First-principles data

TlAlSe2 in I4/mcm; r2SCAN meta-GGA; largest normal-mode wavenumber at the simulation cell's Brillouin-zone center 406.1 1/cm
berndtite (SnS2) in P-3m1; PET-OMat-S+D3(BJ) (machine-learned potential); largest normal-mode wavenumber at the simulation cell's Brillouin-zone center 336.2 1/cm
Ge2TeS in P4/mmm; MACE-MPA-0 (machine-learned potential); largest normal-mode wavenumber at the simulation cell's Brillouin-zone center 137.4 1/cm
BaSrCa2Ti4O12 in I4/mmm; DFT (PBE); largest normal-mode wavenumber at the simulation cell's Brillouin-zone center 813.1 1/cm
HfZrSn2O8 in P222; SevenNet-0 (machine-learned potential); largest normal-mode wavenumber at the simulation cell's Brillouin-zone center 709.9 1/cm
rocksalt ZnS; DFT (PBE); largest normal-mode wavenumber at the simulation cell's Brillouin-zone center 264.7 1/cm
Co4Cu7Si in P-43m; MACE-MPA-0 (machine-learned potential); largest normal-mode wavenumber at the simulation cell's Brillouin-zone center 276.9 1/cm; enthalpy of mixing ΔH_mix from the Fm-3m end members CoSi2 and CoCu2 -8.982 meV per atom
Li2AuF5 in Cmcm; DFT (PBE); largest normal-mode wavenumber at the simulation cell's Brillouin-zone center 646.3 1/cm
Bi2Sb2SeTe2S3, 2D slab; DFT (PBE); largest normal-mode wavenumber at the simulation cell's Brillouin-zone center 244.2 1/cm
HfZrTi2O8 in P1; DFT (PBE); largest normal-mode wavenumber at the simulation cell's Brillouin-zone center 745.4 1/cm; enthalpy of mixing ΔH_mix from the P21 end members HfTiO4 and ZrTiO4 0.324 meV per atom
K4BrCl3 in Pm-3m; r2SCAN meta-GGA; largest normal-mode wavenumber at the simulation cell's Brillouin-zone center 157.6 1/cm; enthalpy of mixing ΔH_mix from the Fm-3m end members KCl and KBr 7.914 meV per atom
AlGa3P4 in P-43m; DFT (PBE); largest normal-mode wavenumber at the simulation cell's Brillouin-zone center 417.4 1/cm; enthalpy of mixing ΔH_mix from the F-43m end members AlP and GaP 2.360 meV per atom